Simulation summary

- YbBPO5 (P3221): r²SCAN elastic constant (C11) 199 GPa, elastic constant (C12) 81.1 GPa, elastic constant (C13) 46.4 GPa, elastic constant (C33) 242 GPa, elastic constant (C44) 45.5 GPa, elastic constant (C14) 3.7 GPa